Computed values

compound, space group, case, method, remark, result
La₃Pd₄Ge₄, "Immm, orthorhombic", "r²SCAN geometry, a < b < c setting", HSE06, -, Fermi velocity averaged over the Fermi surface 5.15 ×10⁵ m/s
clean TiN(100) vs. a-SiO₂ with 4.1 OH/nm², -, "initial uptake of RuO4 after the inhibitor benzotriazole (100 Pa; a full layer wherever it stays), precursor supplied at 10 Pa", transition-state theory on r2SCAN+rVV10 (no better than guessing on published processes), "this method missed its lab check on sticking probabilities; first steps on ideal surfaces, not a film's selectivity; one patch of a glass that a learned potential made; the limits are for a further step that takes 1 s or no time; the slab has a lower form; this approach missed its lab check on selectivity; uptake on SiO2 may be too low; uptake on TiN(100) is rough", lower bound on log10 of the TiN(100):SiO₂ uptake-rate ratio at 150 °C 7.0; lower bound on log10 of the TiN(100):SiO₂ uptake-rate ratio at 250 °C 0.9; lower bound on log10 of the TiN(100):SiO₂ uptake-rate ratio at 350 °C 0.2; upper-bound log10 uptake-rate ratio TiN(100)/SiO₂ at 150 °C 19.1; upper-bound log10 uptake-rate ratio TiN(100)/SiO₂ at 250 °C 3.5; upper-bound log10 uptake-rate ratio TiN(100)/SiO₂ at 350 °C 4.5
gaseous Al(allyl)2, -, name: bis(allyl)aluminium, B2GP-PLYP-D3(BJ)//ωB97X-D3(BJ), not checked against measurements, ionisation energy (vertical) 6.62 eV; adiabatic ionization energy 5.81 eV; vertical electron affinity 0.88 eV; EA_ad 1.25 eV; anion vertical detachment energy 1.52 eV
single Mo adatom on monolayer h-BN, -, -, r2SCAN+rVV10, -, "dTS(ad–B), shortest, lowest-barrier hop 3.07 Å; transition-state height above the clean surface's topmost atom, for the lowest-barrier hop 3.02 Å; Bader charge at the saddle point of the lowest-barrier hop 0.07 e; absolute Hirshfeld spin moment of the adatom at the saddle point of the easiest hop 5.71 μ_B"
Cu_2 on TiN(111) with the next N plane completely substituted by F, -, no chemical reaction with the support, r2SCAN+rVV10, this method missed its lab check; an idealized termination, energy of the heaped or upright form less the flat-lying form -0.22 eV
gas-phase dissociative electron attachment e⁻ + Ni(CO)3(py) → Ni(CO)2(py)⁻ + CO, -, py: pyridine, PBE0-D3(BJ)//ωB97X-D3(BJ), not checked against measurements, thermodynamic energy threshold E_thr at 0 K 0.35 eV
H at an interstitial site in the Σ3(111)[11̄0] symmetric tilt grain boundary of bcc Mo, -, "one H per 0.17 nm² of grain boundary, 0 K tensile test along the boundary normal without Poisson contraction, 30-site bicrystal, smallest width 4.5 Å, boundary separation 14 Å, strain referenced to the pristine bicrystal length, tensile positive", r2SCAN, -, normal stress under 16.5% tensile strain 32.8 GPa
Au + Tl system (two neutral atoms in free space), -, "lowest-energy state found, with respect to the isolated atoms", scalar-relativistic r2SCAN, not checked against measurements, V(r = 0.45 Å) 8302.7 eV; V(r = 0.5 Å) 5778.6 eV; V(r = 0.6 Å) 3041.3 eV; V(r = 0.7 Å) 1720.8 eV; V(r = 0.8 Å) 1015.5 eV; V(r = 0.9 Å) 620.6 eV
amorphous In-Zn oxide (In:Zn = 1:1), -, "Zn atom (bonded to 4 O; 3.67 Å from the defect) at an O vacancy holding one H (charge +1; as H on metal; the missing O was bonded to 4 In; nearest metals In at 2.1 Å, In at 2.2 Å, In at 2.2 Å, In at 2.4 Å and Zn at 3.5 Å)", r2SCAN, such values missed their lab check; a learned potential made the glass, ⁶⁷Zn NMR quadrupolar coupling parameter C_Q 22.2 MHz; electric field gradient asymmetry parameter 0.82
amorphous InGaZnO4 of low density (5.53 g/cm³), -, "O atom (bonded to 1 In and 3 Ga at 1.88 to 2.62 Å), defect-free, quenched sample 7", HSE06 on r2SCAN geometries, "such values missed their lab check; a learned potential made the glass; the sign means little, as η is near 1", ¹⁷O QCC (C_Q) -3.75 MHz
vacuum-separated HfO₂ (100) slab containing 8 cation planes and constructed from the tetragonal structure (space group P42/nmc), -, "clean slab, indexed to a 3.6 × 3.6 × 5.2 Å bulk cell", r2SCAN+rVV10, "this method missed its lab check; the film left that phase as it relaxed, and what it became depends on the search", "expansion (+) or contraction (−) of the 1–2 cation layer spacing relative to bulk (numbering starts at the outermost layer, both faces averaged) -34.9 %; expansion (+) or contraction (−) of the 2–3 cation layer spacing relative to bulk (numbering starts at the outermost layer, both faces averaged) 38.5 %; expansion (+) or contraction (−) of the 3–4 cation layer spacing relative to bulk (numbering starts at the outermost layer, both faces averaged) -26.9 %; expansion (+) or contraction (−) of the 4–5 cation layer spacing relative to bulk (numbering starts at the outermost layer, both faces averaged) 32.8 %"
the aqueous cleavage of the B-O bond of B(OH)2-OB(OH)2 (a cluster model of B2O3) by H3PO4, -, "3 further explicit waters, etchant at 1 mol/L, associative path", LC-ωPBE-D3(BJ)/SMD//B3LYP-D4, "this method missed its lab check; in ωB97M-V/SMD it lies below a neighboring minimum, so is no barrier from that side", "relative free energy of the second transition structure (H transfer) at 25 °C, with the sum of the isolated reactants set to zero 39.6 kJ/mol"